crystal  symmetry  functional  remark  result
Li<sub>2</sub>CePrO<sub>2</sub>Se<sub>2</sub>  P4mm  r2SCAN  4f levels left out  energy above hull 0.0 meV/atom; density 5.41 g/cm³; net moment without the 4f moments of Pr 0.00 μB per formula unit
Ni4AlSi  C2/m  r2SCAN  -  states at the Fermi level per eV per atom of its element (Ni 3d) 0.59; states at the Fermi level per eV per atom of its element (Al 3p) 0.24; states at the Fermi level per eV per atom of its element (Si 3p) 0.26
MgAl<sub>4</sub>  I4/m  r2SCAN  -  theoretical band gap 0.00 eV
SrZrTeO6  P-31c  r2SCAN  -  electron mass (in the ab plane) 0.61 m_e; electron mass (along c) 3.8 m_e
Sr6Zn5Al  Cmmm  r2SCAN  -  elastic constant (C44) 22.9 GPa; elastic constant (C55) 24.9 GPa; elastic constant (C66) 13.0 GPa
Ti<sub>2</sub>NbGa  Cmcm  r2SCAN  -  field gradient Vzz (Ti) 2.66 ×10²¹ V/m²; field gradient's asymmetry (Ti) 0.13; quadrupole coupling size (Ti) 15.9 MHz; highest NQR line (Ti) 3.40 MHz; field gradient Vzz (Nb) 2.69 ×10²¹ V/m²; field gradient's asymmetry (Nb) 0.97
TlMo<sub>3</sub>Te<sub>3</sub>  P6<sub>3</sub>/m  r2SCAN+rVV10  -  elastic constant (C11) 51.8 GPa; elastic constant (C12) 22.5 GPa; elastic constant (C13) 25.9 GPa; elastic constant (C33) 197 GPa; elastic constant (C44) 27.1 GPa
NaCoRuCl<sub>6</sub>  C2  r2SCAN+U shifted to the HSE06 gap  -  refractive index at 589 nm (at 18° from a) 2.01; refractive index at 589 nm (along b) 2.16; refractive index at 589 nm (at 19° from c) 2.28